DFT results

Crystal  Symmetry  Case  Theory  Remark  Result
HfZrMo4  F-43m  neutral Zr vacancy, 24-atom cell, from the pure elements  LAK  doubtful: it includes the strain energy of another functional's geometry  energy of formation 5.45 eV
Zr2CSi  No. 26  -  GGA-PBEsol  -  density of states N(E) averaged over approximately EF ± 0.4 eV 0.306 states/eV per atom